Relaxed structures from a DFT study of the step TiCl3* → TiCl2* + Cl* (earlier: TiCl4 dissociates at its bond to Cl) on bare Ru(0001)

They can include metastable forms, forms that only their symmetry keeps from distorting, and reference structures, such as a clean host or a free molecule. Many lattices were held, and may come from another functional. Learned potentials proposed many of the starting structures, and made any amorphous part.

A slab (4 Cl, 64 Ru and 1 Ti atoms), relaxed in r2SCAN+rVV10 with the first 32 atoms held:
69
Lattice="10.788 0 0 -5.394 9.3427 0 0 0 20" pbc="T T F"
Ru 0 1.557 4.75
Ru 2.697 1.557 4.75
Ru 5.394 1.557 4.75
Ru 8.091 1.557 4.75
Ru -1.348 3.893 4.75
Ru 1.349 3.893 4.75
Ru 4.046 3.893 4.75
Ru 6.743 3.893 4.75
Ru -2.697 6.229 4.75
Ru 0 6.229 4.75
Ru 2.697 6.229 4.75
Ru 5.394 6.229 4.75
Ru -4.045 8.564 4.75
Ru -1.348 8.564 4.75
Ru 1.349 8.564 4.75
Ru 4.046 8.564 4.75
Ru 1.349 0.779 6.876
Ru 4.045 0.779 6.876
Ru 6.743 0.779 6.876
Ru 9.44 0.779 6.876
Ru 0 3.114 6.876
Ru 2.697 3.114 6.876
Ru 5.394 3.114 6.876
Ru 8.091 3.114 6.876
Ru -1.348 5.45 6.876
Ru 1.349 5.45 6.876
Ru 4.046 5.45 6.876
Ru 6.743 5.45 6.876
Ru -2.697 7.786 6.876
Ru 0 7.786 6.876
Ru 2.697 7.786 6.876
Ru 5.394 7.786 6.876
Ru 0.013 1.551 8.973
Ru 2.702 1.553 9.002
Ru 5.406 1.552 8.991
Ru 8.101 1.557 9.003
Ru -1.346 3.888 8.982
Ru 1.353 3.888 9.013
Ru 4.05 3.896 9.002
Ru 6.749 3.884 9.01
Ru -2.698 6.228 8.996
Ru 0.013 6.212 9.01
Ru 2.704 6.224 8.997
Ru 5.401 6.221 9.012
Ru -4.047 8.556 9.003
Ru -1.339 8.566 9.007
Ru 1.36 8.564 9.003
Ru 4.05 8.556 9.011
Ru 1.326 0.76 11.041
Ru 4.07 0.79 11.031
Ru 6.759 0.792 11.045
Ru 5.424 3.122 11.037
Ru 6.715 5.419 11.046
Ru 4.085 5.472 11.045
Ru 2.728 7.811 11.042
Ru 5.378 7.779 11.045
Ru 9.45 0.784 11.054
Ru -0.033 3.084 11.079
Ru 2.745 3.067 11.096
Ru 8.096 3.098 11.054
Ru -1.368 5.453 11.066
Ru 1.384 5.487 11.116
Ru -2.694 7.784 11.051
Ru -0.01 7.791 11.051
Cl -1.427 7.046 12.987
Ti 0.796 3.558 13.242
Cl 2.765 2.341 13.481
Cl 1.622 5.702 13.545
Cl -0.702 3.014 14.772

A slab (4 Cl, 64 Ru and 1 Ti atoms), relaxed in rev-vdW-DF2 with the first 32 atoms held:
69
Lattice="10.788 0 0 -5.394 9.3427 0 0 0 20" pbc="T T F"
Ru 0 1.557 4.75
Ru 2.697 1.557 4.75
Ru 5.394 1.557 4.75
Ru 8.091 1.557 4.75
Ru -1.348 3.893 4.75
Ru 1.349 3.893 4.75
Ru 4.046 3.893 4.75
Ru 6.743 3.893 4.75
Ru -2.697 6.229 4.75
Ru 0 6.229 4.75
Ru 2.697 6.229 4.75
Ru 5.394 6.229 4.75
Ru -4.045 8.564 4.75
Ru -1.348 8.564 4.75
Ru 1.349 8.564 4.75
Ru 4.046 8.564 4.75
Ru 1.349 0.779 6.876
Ru 4.045 0.779 6.876
Ru 6.743 0.779 6.876
Ru 9.44 0.779 6.876
Ru 0 3.114 6.876
Ru 2.697 3.114 6.876
Ru 5.394 3.114 6.876
Ru 8.091 3.114 6.876
Ru -1.348 5.45 6.876
Ru 1.349 5.45 6.876
Ru 4.046 5.45 6.876
Ru 6.743 5.45 6.876
Ru -2.697 7.786 6.876
Ru 0 7.786 6.876
Ru 2.697 7.786 6.876
Ru 5.394 7.786 6.876
Ru 0.013 1.552 8.981
Ru 2.701 1.553 9.009
Ru 5.403 1.552 8.997
Ru 8.1 1.557 9.007
Ru -1.346 3.89 8.987
Ru 1.352 3.889 9.02
Ru 4.049 3.896 9.007
Ru 6.748 3.885 9.013
Ru -2.698 6.228 9.002
Ru 0.011 6.213 9.017
Ru 2.703 6.224 9.003
Ru 5.399 6.221 9.016
Ru -4.048 8.558 9.007
Ru -1.34 8.567 9.012
Ru 1.359 8.563 9.008
Ru 4.048 8.557 9.016
Ru 4.071 0.789 11.05
Ru 1.325 0.759 11.059
Ru 6.755 0.79 11.061
Ru 9.449 0.783 11.07
Ru -0.033 3.087 11.093
Ru 2.744 3.073 11.113
Ru 5.422 3.121 11.053
Ru 8.096 3.099 11.068
Ru -1.366 5.447 11.082
Ru 6.714 5.42 11.062
Ru 1.382 5.483 11.135
Ru 4.084 5.471 11.062
Ru -2.7 7.788 11.068
Ru -0.006 7.794 11.068
Ru 2.726 7.811 11.057
Ru 5.38 7.78 11.061
Cl -1.422 7.045 12.995
Ti 0.814 3.558 13.266
Cl 2.79 2.345 13.49
Cl 1.623 5.713 13.559
Cl -0.693 3.009 14.791

A slab (4 Cl, 64 Ru and 1 Ti atoms), relaxed in PBEsol with the first 32 atoms held:
69
Lattice="10.788 0 0 -5.394 9.3427 0 0 0 20" pbc="T T F"
Ru 0 1.557 4.75
Ru 2.697 1.557 4.75
Ru 5.394 1.557 4.75
Ru 8.091 1.557 4.75
Ru -1.348 3.893 4.75
Ru 1.349 3.893 4.75
Ru 4.046 3.893 4.75
Ru 6.743 3.893 4.75
Ru -2.697 6.229 4.75
Ru 0 6.229 4.75
Ru 2.697 6.229 4.75
Ru 5.394 6.229 4.75
Ru -4.045 8.564 4.75
Ru -1.348 8.564 4.75
Ru 1.349 8.564 4.75
Ru 4.046 8.564 4.75
Ru 1.349 0.779 6.876
Ru 4.045 0.779 6.876
Ru 6.743 0.779 6.876
Ru 9.44 0.779 6.876
Ru 0 3.114 6.876
Ru 2.697 3.114 6.876
Ru 5.394 3.114 6.876
Ru 8.091 3.114 6.876
Ru -1.348 5.45 6.876
Ru 1.349 5.45 6.876
Ru 4.046 5.45 6.876
Ru 6.743 5.45 6.876
Ru -2.697 7.786 6.876
Ru 0 7.786 6.876
Ru 2.697 7.786 6.876
Ru 5.394 7.786 6.876
Ru 0.014 1.552 8.959
Ru 2.701 1.553 8.985
Ru 5.405 1.552 8.972
Ru 8.1 1.556 8.983
Ru -1.346 3.89 8.963
Ru 1.352 3.889 8.994
Ru 4.05 3.896 8.981
Ru 6.75 3.885 8.987
Ru -2.698 6.227 8.978
Ru 0.013 6.211 8.992
Ru 2.703 6.224 8.981
Ru 5.4 6.222 8.99
Ru -4.047 8.557 8.984
Ru -1.339 8.568 8.987
Ru 1.361 8.563 8.983
Ru 4.049 8.556 8.99
Ru 1.323 0.762 11.011
Ru 4.071 0.79 11.001
Ru 6.755 0.793 11.009
Ru 9.449 0.783 11.017
Ru -0.04 3.081 11.039
Ru 5.426 3.123 11.001
Ru 8.095 3.098 11.016
Ru 6.711 5.418 11.01
Ru -1.368 5.454 11.034
Ru 4.087 5.474 11.011
Ru -2.693 7.784 11.018
Ru -0.012 7.792 11.017
Ru 2.729 7.81 11.007
Ru 5.376 7.781 11.009
Ru 2.745 3.07 11.062
Ru 1.382 5.484 11.084
Cl -1.407 7.039 12.899
Ti 0.858 3.559 13.186
Cl 2.817 2.346 13.385
Cl 1.621 5.712 13.47
Cl -0.531 2.994 14.795

A slab (4 Cl, 64 Ru and 1 Ti atoms), relaxed in r2SCAN+rVV10 with the first 32 atoms held:
69
Lattice="10.788 0 0 -5.394 9.3427 0 0 0 19" pbc="T T F"
Ru 0 1.557 4.75
Ru 2.697 1.557 4.75
Ru 5.394 1.557 4.75
Ru 8.091 1.557 4.75
Ru -1.348 3.893 4.75
Ru 1.349 3.893 4.75
Ru 4.046 3.893 4.75
Ru 6.743 3.893 4.75
Ru -2.697 6.229 4.75
Ru 0 6.229 4.75
Ru 2.697 6.229 4.75
Ru 5.394 6.229 4.75
Ru -4.045 8.564 4.75
Ru -1.348 8.564 4.75
Ru 1.349 8.564 4.75
Ru 4.046 8.564 4.75
Ru 1.349 0.779 6.876
Ru 4.045 0.779 6.876
Ru 6.743 0.779 6.876
Ru 9.44 0.779 6.876
Ru 0 3.114 6.876
Ru 2.697 3.114 6.876
Ru 5.394 3.114 6.876
Ru 8.091 3.114 6.876
Ru -1.348 5.45 6.876
Ru 1.349 5.45 6.876
Ru 4.046 5.45 6.876
Ru 6.743 5.45 6.876
Ru -2.697 7.786 6.876
Ru 0 7.786 6.876
Ru 2.697 7.786 6.876
Ru 5.394 7.786 6.876
Ru 2.696 1.545 9.003
Ru 0.022 1.561 9.012
Ru 5.396 1.555 9.004
Ru 8.095 1.564 9.006
Ru -1.35 3.89 8.965
Ru 1.35 3.888 9
Ru 4.065 3.902 8.959
Ru 6.755 3.885 8.997
Ru -2.695 6.228 9
Ru 0.017 6.214 9.016
Ru 2.7 6.213 9.017
Ru 5.402 6.232 9.008
Ru -4.049 8.553 9.006
Ru -1.339 8.562 8.998
Ru 1.354 8.561 9.002
Ru 4.058 8.553 8.999
Ru 4.067 0.818 11.043
Ru 5.387 3.122 11.044
Ru 8.101 3.138 11.046
Ru 4.084 5.441 11.038
Ru 6.715 5.422 11.041
Ru 5.4 7.744 11.039
Ru -2.695 7.77 11.046
Ru -0.028 7.777 11.048
Ru 2.72 7.794 11.049
Ru 1.356 0.766 11.112
Ru 6.748 0.785 11.061
Ru 9.427 0.783 11.053
Ru -0.065 3.101 11.075
Ru 2.787 3.085 11.06
Ru -1.362 5.447 11.058
Ru 1.371 5.45 11.123
Ti 1.392 3.123 12.979
Cl -1.391 7.046 12.987
Cl 2.691 9.33 12.996
Cl 1.381 0.883 13.645
Cl 1.525 5.347 13.639

A slab (4 Cl, 64 Ru and 1 Ti atoms), relaxed in rev-vdW-DF2 with the first 32 atoms held:
69
Lattice="10.788 0 0 -5.394 9.3427 0 0 0 19" pbc="T T F"
Ru 0 1.557 4.75
Ru 2.697 1.557 4.75
Ru 5.394 1.557 4.75
Ru 8.091 1.557 4.75
Ru -1.348 3.893 4.75
Ru 1.349 3.893 4.75
Ru 4.046 3.893 4.75
Ru 6.743 3.893 4.75
Ru -2.697 6.229 4.75
Ru 0 6.229 4.75
Ru 2.697 6.229 4.75
Ru 5.394 6.229 4.75
Ru -4.045 8.564 4.75
Ru -1.348 8.564 4.75
Ru 1.349 8.564 4.75
Ru 4.046 8.564 4.75
Ru 1.349 0.779 6.876
Ru 4.045 0.779 6.876
Ru 6.743 0.779 6.876
Ru 9.44 0.779 6.876
Ru 0 3.114 6.876
Ru 2.697 3.114 6.876
Ru 5.394 3.114 6.876
Ru 8.091 3.114 6.876
Ru -1.348 5.45 6.876
Ru 1.349 5.45 6.876
Ru 4.046 5.45 6.876
Ru 6.743 5.45 6.876
Ru -2.697 7.786 6.876
Ru 0 7.786 6.876
Ru 2.697 7.786 6.876
Ru 5.394 7.786 6.876
Ru 2.697 1.546 9.008
Ru 0.02 1.561 9.018
Ru 5.394 1.555 9.008
Ru 8.095 1.565 9.011
Ru -1.351 3.891 8.972
Ru 1.35 3.889 9.008
Ru 4.062 3.902 8.966
Ru 6.755 3.885 9.002
Ru -2.696 6.229 9.006
Ru 0.016 6.216 9.021
Ru 2.698 6.214 9.022
Ru 5.401 6.233 9.013
Ru -4.05 8.554 9.011
Ru -1.339 8.564 9.004
Ru 1.353 8.561 9.007
Ru 4.057 8.554 9.005
Ru 1.355 0.767 11.127
Ru 4.068 0.817 11.06
Ru 6.743 0.788 11.076
Ru 9.431 0.783 11.069
Ru -0.066 3.103 11.091
Ru 2.785 3.087 11.079
Ru 5.39 3.121 11.06
Ru 8.097 3.14 11.062
Ru -1.363 5.445 11.073
Ru 4.082 5.443 11.053
Ru 6.715 5.422 11.057
Ru 1.37 5.452 11.139
Ru 5.4 7.746 11.055
Ru -2.699 7.774 11.062
Ru -0.025 7.781 11.065
Ru 2.719 7.79 11.065
Ti 1.388 3.126 13.001
Cl -1.39 7.041 12.996
Cl 2.69 9.331 13.004
Cl 1.372 0.875 13.647
Cl 1.52 5.361 13.643

A slab (4 Cl, 64 Ru and 1 Ti atoms), relaxed in PBEsol with the first 32 atoms held:
69
Lattice="10.788 0 0 -5.394 9.3427 0 0 0 19" pbc="T T F"
Ru 0 1.557 4.75
Ru 2.697 1.557 4.75
Ru 5.394 1.557 4.75
Ru 8.091 1.557 4.75
Ru -1.348 3.893 4.75
Ru 1.349 3.893 4.75
Ru 4.046 3.893 4.75
Ru 6.743 3.893 4.75
Ru -2.697 6.229 4.75
Ru 0 6.229 4.75
Ru 2.697 6.229 4.75
Ru 5.394 6.229 4.75
Ru -4.045 8.564 4.75
Ru -1.348 8.564 4.75
Ru 1.349 8.564 4.75
Ru 4.046 8.564 4.75
Ru 1.349 0.779 6.876
Ru 4.045 0.779 6.876
Ru 6.743 0.779 6.876
Ru 9.44 0.779 6.876
Ru 0 3.114 6.876
Ru 2.697 3.114 6.876
Ru 5.394 3.114 6.876
Ru 8.091 3.114 6.876
Ru -1.348 5.45 6.876
Ru 1.349 5.45 6.876
Ru 4.046 5.45 6.876
Ru 6.743 5.45 6.876
Ru -2.697 7.786 6.876
Ru 0 7.786 6.876
Ru 2.697 7.786 6.876
Ru 5.394 7.786 6.876
Ru -1.351 3.89 8.946
Ru 4.064 3.903 8.942
Ru 2.696 1.544 8.982
Ru 0.022 1.56 8.99
Ru 5.395 1.555 8.981
Ru 8.095 1.565 8.984
Ru 1.35 3.889 8.983
Ru 6.755 3.885 8.976
Ru -2.696 6.228 8.979
Ru 0.018 6.214 8.995
Ru 2.698 6.214 8.998
Ru 5.402 6.233 8.986
Ru -4.05 8.555 8.987
Ru -1.339 8.564 8.978
Ru 1.353 8.561 8.98
Ru 4.057 8.553 8.979
Ru 4.068 0.819 11.009
Ru 6.749 0.786 11.024
Ru 9.423 0.783 11.018
Ru -0.072 3.101 11.035
Ru 2.79 3.087 11.023
Ru 5.388 3.123 11.007
Ru 8.097 3.141 11.01
Ru -1.364 5.449 11.023
Ru 4.086 5.443 11.003
Ru 6.712 5.423 11.005
Ru 5.399 7.743 11.006
Ru -2.695 7.77 11.013
Ru -0.031 7.776 11.015
Ru 2.718 7.797 11.017
Ru 1.356 0.77 11.08
Ru 1.372 5.448 11.092
Ti 1.386 3.127 12.919
Cl -1.385 7.028 12.899
Cl 2.69 9.341 12.905
Cl 1.383 0.889 13.555
Cl 1.499 5.349 13.553
